tantalum cobalt silicide TaCoSi (P-62m, No. 189) by r²SCAN+rVV10 -> principal component of the electric field gradient at the tantalum nucleus 6.84 10²¹ V/m², asymmetry parameter of the electric field gradient at the tantalum site 0.47, highest nuclear quadrupole resonance (NQR) frequency of ¹⁸¹Ta 109.78 MHz, ¹⁸¹Ta NQCC 524.20 MHz
Ta-Pt compound TaPt (P4/mmm, No. 123), element: Ta by r²SCAN+rVV10 -> principal component of the electric field gradient at the tantalum nucleus -10.14 10²¹ V/m², asymmetry parameter of the electric field gradient at the tantalum site 0.00, ¹⁸¹Ta NQCC 777.28 MHz, highest nuclear quadrupole resonance (NQR) frequency of ¹⁸¹Ta 166.56 MHz